Computed values

r2SCAN meta-GGA gives Nd2GeB2O8 [Pbcn] a B 2p PDOS per atom integrated over occupied states of 1.0, a band center ε_2p − E_VBM of occupied B states of -4.98 eV, an O 2p PDOS per atom integrated over occupied states of 4.9 and a band center ε_2p − E_VBM of occupied O states of -2.36 eV.
r2SCAN meta-GGA gives Zn3Ga4 [R-3, #148] a Zn 3d PDOS per atom integrated over occupied states of 10, a Zn 3d-band center vs. EF (occupied states) of -7.80 eV, a Ga 4s PDOS per atom integrated over occupied states of 1.4, a Ga 4s-band center vs. EF (occupied states) of -5.76 eV, a Ga 4p PDOS per atom integrated over occupied states of 2.4 and a Ga 4p-band center vs. EF (occupied states) of -4.22 eV.
r²SCAN+rVV10 predicts that Y2Bi [Pnma, #62] has an Y 4d PDOS per atom integrated over occupied states of 2.1, an Y 4d-band center vs. EF (occupied states) of -1.62 eV, a Bi 6s PDOS per atom integrated over occupied states of 1.6, a Bi 6s-band center vs. EF (occupied states) of -11.47 eV, a Bi 6p PDOS per atom integrated over occupied states of 3.8 and a Bi 6p-band center vs. EF (occupied states) of -3.11 eV.
r²SCAN+rVV10 gives LiSbBr6 [C2/m] a Sb 5s PDOS per atom integrated over occupied states of 1.4, a band center ε_5s − E_VBM of occupied Sb states of -9.75 eV, a Sb 5p PDOS per atom integrated over occupied states of 2.4, a Br 4p PDOS per atom integrated over occupied states of 5.3 and a band center ε_4p − E_VBM of occupied Br states of -1.35 eV.
r2SCAN meta-GGA predicts that Y3Ir2Cu2Si4 [Immm] has a Si 3p PDOS per atom integrated over occupied states of 3.1 and a Si 3p-band center vs. EF (occupied states) of -3.53 eV.
r2SCAN meta-GGA predicts that Sc2Rh5ZnGe2 [P4/mbm, #127] has a Sc 3d PDOS per atom integrated over occupied states of 1.7, a Sc 3d-band center vs. EF (occupied states) of -2.69 eV, a Rh 4d PDOS per atom integrated over occupied states of 8.5, a Rh 4d-band center vs. EF (occupied states) of -2.81 eV, a Zn 3d PDOS per atom integrated over occupied states of 9.9 and a Zn 3d-band center vs. EF (occupied states) of -7.07 eV.
r2SCAN meta-GGA predicts that CoIr4Ga3 [I4/mmm, #139] has a Ga 4p PDOS per atom integrated over occupied states of 2.2 and a Ga 4p-band center vs. EF (occupied states) of -5.12 eV.
r2SCAN meta-GGA gives Bi2(SeO3)2(SeO4) [C2/c, #15] a Bi 6s PDOS per atom integrated over occupied states of 1.8, a band center ε_6s − E_VBM of occupied Bi states of -7.87 eV, a Bi 6p PDOS per atom integrated over occupied states of 1.3, a band center ε_6p − E_VBM of occupied Bi states of -3.85 eV, a Se 4p PDOS per atom integrated over occupied states of 1.8 and a band center ε_4p − E_VBM of occupied Se states of -4.89 eV.
r2SCAN meta-GGA predicts that EuRuGe [P4/nmm] has a Ge 4s PDOS per atom integrated over occupied states of 1.3, a Ge 4s-band center vs. EF (occupied states) of -9.04 eV, a Ge 4p PDOS per atom integrated over occupied states of 2.7 and a Ge 4p-band center vs. EF (occupied states) of -3.06 eV.
r²SCAN+rVV10 gives NH4SbO2 [P21/c, #14] a N 2p PDOS per atom integrated over occupied states of 4.3, a band center ε_2p − E_VBM of occupied N states of -7.36 eV, a H 1s PDOS per atom integrated over occupied states of 0.5, a band center ε_1s − E_VBM of occupied H states of -7.48 eV, a Sb 5s PDOS per atom integrated over occupied states of 1.4 and a band center ε_5s − E_VBM of occupied Sb states of -5.95 eV.
r²SCAN+rVV10 gives CsTiSbO4 [P21/m, #11] a Cs 5p PDOS per atom integrated over occupied states of 5.9, a band center ε_5p − E_VBM of occupied Cs states of -7.07 eV, a Ti 3d PDOS per atom integrated over occupied states of 2.1, a band center ε_3d − E_VBM of occupied Ti states of -2.95 eV, a Sb 5s PDOS per atom integrated over occupied states of 1.4 and a band center ε_5s − E_VBM of occupied Sb states of -5.72 eV.
r2SCAN meta-GGA gives LaMgCu2Zn2 [P-3m1, #164] a La 5d PDOS per atom integrated over occupied states of 2.5, a La 5d-band center vs. EF (occupied states) of -1.86 eV, a La 4f PDOS per atom integrated over occupied states of 0.2, a La 4f-band center vs. EF (occupied states) of -1.38 eV, a Cu 3d PDOS per atom integrated over occupied states of 9.8 and a Cu 3d-band center vs. EF (occupied states) of -3.15 eV.
r2SCAN meta-GGA predicts that BaSrRuO4 [I4mm, #107] has a Ba 5p PDOS per atom integrated over occupied states of 5.8, a Ba 5p-band center vs. EF (occupied states) of -11.97 eV, a Ru 4d PDOS per atom integrated over occupied states of 5.9, a Ru 4d-band center vs. EF (occupied states) of -3.89 eV, an O 2p PDOS per atom integrated over occupied states of 5.1 and an O 2p-band center vs. EF (occupied states) of -3.69 eV.
r2SCAN meta-GGA predicts that BaIr2Ga9 [P6/mmm, #191] has a Ba 5p PDOS per atom integrated over occupied states of 5.9, a Ba 5p-band center vs. EF (occupied states) of -14.29 eV, an Ir 5d PDOS per atom integrated over occupied states of 8.0, an Ir 5d-band center vs. EF (occupied states) of -3.88 eV, a Ga 4s PDOS per atom integrated over occupied states of 1.1 and a Ga 4s-band center vs. EF (occupied states) of -6.66 eV.
r2SCAN meta-GGA gives VNi2Pt [I4/mmm] a V 3d PDOS per atom integrated over occupied states of 3.9, a V 3d-band center vs. EF (occupied states) of -2.48 eV, a Ni 3d PDOS per atom integrated over occupied states of 8.8, a Ni 3d-band center vs. EF (occupied states) of -1.90 eV, a Pt 5d PDOS per atom integrated over occupied states of 8.9 and a Pt 5d-band center vs. EF (occupied states) of -4.36 eV.
r2SCAN meta-GGA gives Y4RhIr [C2/c, #15] an Y 4d PDOS per atom integrated over occupied states of 2.0, an Y 4d-band center vs. EF (occupied states) of -2.07 eV, a Rh 4d PDOS per atom integrated over occupied states of 8.4, a Rh 4d-band center vs. EF (occupied states) of -2.79 eV, an Ir 5d PDOS per atom integrated over occupied states of 8.1 and an Ir 5d-band center vs. EF (occupied states) of -2.79 eV.
r2SCAN meta-GGA gives Zr2Ir3Al9 [Cmcm, #63] a Zr 4d PDOS per atom integrated over occupied states of 3.2, a Zr 4d-band center vs. EF (occupied states) of -2.67 eV, an Ir 5d PDOS per atom integrated over occupied states of 8.2, an Ir 5d-band center vs. EF (occupied states) of -3.99 eV, an Al 3p PDOS per atom integrated over occupied states of 2.2 and an Al 3p-band center vs. EF (occupied states) of -4.41 eV.
r²SCAN+U gives K2Mn2Si3O9 [Pc, #7] a K 3p PDOS per atom integrated over occupied states of 6.0, a band center ε_3p − E_VBM of occupied K states of -13.26 eV, a Mn 3d PDOS per atom integrated over occupied states of 5.2, a band center ε_3d − E_VBM of occupied Mn states of -2.23 eV, a Si 3p PDOS per atom integrated over occupied states of 0.9 and a band center ε_3p − E_VBM of occupied Si states of -5.68 eV.
r2SCAN meta-GGA gives MAB phase Mn2AlB2 a Mn 3d PDOS per atom integrated over occupied states of 5.9, a Mn 3d-band center vs. EF (occupied states) of -2.53 eV, an Al 3p PDOS per atom integrated over occupied states of 2.2, an Al 3p-band center vs. EF (occupied states) of -4.42 eV, a B 2p PDOS per atom integrated over occupied states of 2.7 and a B 2p-band center vs. EF (occupied states) of -5.40 eV.
r2SCAN meta-GGA gives Ti7Zn2In3 [Fmmm, #69] an In 5p PDOS per atom integrated over occupied states of 2.8 and an In 5p-band center vs. EF (occupied states) of -2.94 eV.
r²SCAN+rVV10 predicts that Sr4CaSe5 [I4/mmm] has a Se 4p PDOS per atom integrated over occupied states of 5.5 and a band center ε_4p − E_VBM of occupied Se states of -1.25 eV.
r2SCAN meta-GGA gives Ba8Au2P [C2/m, #12] a Ba 5p PDOS per atom integrated over occupied states of 6.0, a Ba 5p-band center vs. EF (occupied states) of -14.63 eV, an Au 5d PDOS per atom integrated over occupied states of 9.9, an Au 5d-band center vs. EF (occupied states) of -4.66 eV, a P 3p PDOS per atom integrated over occupied states of 5.0 and a P 3p-band center vs. EF (occupied states) of -2.15 eV.
r2SCAN meta-GGA gives HfTa3Mn4 [P4/mmm, #123] a Hf 5d PDOS per atom integrated over occupied states of 3.2, a Hf 5d-band center vs. EF (occupied states) of -2.02 eV, a Ta 5d PDOS per atom integrated over occupied states of 4.0, a Ta 5d-band center vs. EF (occupied states) of -2.50 eV, a Mn 3d PDOS per atom integrated over occupied states of 6.0 and a Mn 3d-band center vs. EF (occupied states) of -1.47 eV.
r²SCAN+rVV10 gives Cs8Au3I4 [C2/m, #12] a Cs 5p PDOS per atom integrated over occupied states of 6.0, a band center ε_5p − E_VBM of occupied Cs states of -10.58 eV, an Au 5d PDOS per atom integrated over occupied states of 10, a band center ε_5d − E_VBM of occupied Au states of -4.05 eV, an I 5p PDOS per atom integrated over occupied states of 5.7 and a band center ε_5p − E_VBM of occupied I states of -4.14 eV.